Computed values

transition-state theory on rev-vdW-DF2//r²SCAN+rVV10 (no better than guessing on published processes) gives the initial uptake of tricarbonyl(trimethylenemethane)ruthenium after the inhibitor trimethoxy(propyl)silane (100 Pa; a full layer wherever it stays) on model Mo native-oxide surface (amorphous MoO₃, 4.1 OH sites/nm²) with respect to amorphous SiO₂ (4.1 OH sites/nm²) (under 10 Pa of precursor) (remark: this method missed its lab check on sticking probabilities; first steps on ideal surfaces, not a film's selectivity; one patch of a glass that a learned potential made; the reference surface relaxed to a lower form; the slab has a lower form; this approach missed its lab check on selectivity; uptake on oxidised Mo is rough) a log10 of the uptake rate on oxidised Mo over that on SiO₂ at 150 °C of 1.9.